First-principles data

crystal  system  functional  remark  E$_{TS}$ − E(separated reactants) [eV]
bare W(110)  reaction [C4H9S]* + WF6 → F* + [C4H9S]WF5* at a full inhibitor layer of butanethiol (bound by BuSH → C4H9S* + ½ H2; 6.1 per nm²), 1.48 nm² cell  rev-vdW-DF2//r2SCAN+rVV10  not checked against measurements; a higher saddle may lie on the way; an inhibitor lifts off the surface, over an unknown barrier; includes a rearrangement of the surface; the top may be a constrained point on the way into the layer  1.32
bare TiN(100)  reaction [C4H9S]* + RuCpEt(CO)2 → [C4H9S]Ru(C5H5)Et(CO)* + CO (RuCpEt(CO)2 = dicarbonyl(cyclopentadienyl)(ethyl)ruthenium) at a full inhibitor layer of butanethiol (bound by BuSH → C4H9S* + ½ H2; 5.6 per nm²), less one molecule per cell,, 1.78 nm² cell  r2SCAN+rVV10  not checked against measurements; a higher saddle may lie on the way; from a constrained structure, not a true saddle; the reference layer relaxed to a lower form  2.85